Computed values

* a shorted capacitor of polar (Pca21) ZrO2 (001) between Zr-ended ZrB2(0001) electrodes, 8 cation planes thick, AlB2-type ZrB2 strained to fit the film, abrupt single-domain model, polarization counted from cubic fluorite, at the interface that the polarization points toward: r²SCAN+rVV10 (remark: not checked against measurements; the film became distorted at an interface; the film reconstructed here) areal density of contacts from the film's O to the electrode's Zr 22.5 per nm², shortest length of contacts from the film's O to the electrode's Zr 2.22 Å, mean length of contacts from the film's O to the electrode's Zr 2.31 Å, areal density of contacts from the film's Zr to the electrode's Zr 25.0 per nm², shortest length of contacts from the film's Zr to the electrode's Zr 3.08 Å, mean length of contacts from the film's Zr to the electrode's Zr 3.52 Å
* elemental ruthenium [P6$_3$/mmc], ordered alloy formed by replacing 1 out of every 16 Ru atoms with Cr, neutral Ru15Cr cell of symmetry P-6m2, in tension along [0001], other stresses relaxed: RPBE (remark: not checked against measurements; earlier instabilities weren't tested; the pure host has one before its peak) ideal tensile strength (first peak of the true stress) 35.4 GPa, engineering tensile strain at the peak stress 11.3 %, change in the ideal tensile strength from the pure host's -11.2 %
* adsorbed Mo(PF$_3$)$_2$ on the Mo–Si-terminated t-MoSi$_2$(110) surface (t = tetragonal): RPBE//rev-vdW-DF2 (remark: the same calculation in rev-vdW-DF2 missed its lab check; a ligand is bound by another atom than usual) formation energy (against Mo(s), HF(g), PH3(g) and H2(g)) -2.32 eV
* hydroxyl-covered (0001) face of alpha-Al$_2$O$_3$ bearing 15.3 bridged OH groups per square nanometre, C atom (in C4H10AlO2; bonded to 3 H and C; one of 2 alike) of the adsorbed product of the step O-AlMe(OiPr)* + H2O2 → O-Al(OMe)(OiPr)* + H2O (earlier: AlMe2(OiPr) monomer binds at O-H and loses Me as CH4), coverage 0.73 per nm²: r²SCAN ΔSCF on r²SCAN+rVV10 geometries (remark: not checked against measurements; the product may have lower forms) core-level C 1s binding-energy shift (relative to C bonded to 3 H and C in gaseous AlMe2(OiPr)) -1.41 eV, initial-state part of the C 1s shift (relative to C bonded to 3 H and C in gaseous AlMe2(OiPr)) -0.72 eV, final-state (screening) part of the C 1s shift (relative to C bonded to 3 H and C in gaseous AlMe2(OiPr)) -0.69 eV